rVV10 predicts that a freestanding sheet of niobium iron telluride NbFe2Te3 (P21/m) (1 layer) has a magnetization M of 0.73 μB/atom.